Simulation summary

RPBE//rev-vdW-DF2 run on Al(CH3)3I(ads) → Al(CH3)2I(ads) + CH3(ads) on Mo(111) (remark: only an estimate, as no saddle converged; further bonds break past the saddle) finished: activation energy from the adsorbed reactant = 0.10 eV
RPBE//rev-vdW-DF2 run on the reaction Ir(MeCp)(chd)* → Ir(chd)* + (MeCp)* on Ir(211) precovered with 7.7 O per nm², 1.82 nm² cell, chd: 1,3-cyclohexadiene (remark: an adsorbate's ring lies on the surface, and has nearly left its metal; an adsorbed state may be short-lived; the reactant is unbound in this method, so this means little) finished: activation energy from the adsorbed reactant = 0.02 eV
r2SCAN+rVV10//rev-vdW-DF2 run on CH3OH(ads) → CH3(ads) + OH(ads) on Rh(100) (remark: the same calculation in rev-vdW-DF2 missed its lab check) finished: activation energy from the adsorbed reactant = 1.41 eV, saddle-point energy with respect to the gaseous reactant = 0.58 eV
r2SCAN+rVV10//rev-vdW-DF2 run on the reaction HCOOH* → HCO* + OH* on Ru(0001) precovered with 1.9 (MeCp) per nm², 1.59 nm² cell (remark: the same calculation in rev-vdW-DF2 missed its lab check on clean surfaces' barriers) finished: activation energy from the adsorbed reactant = 0.29 eV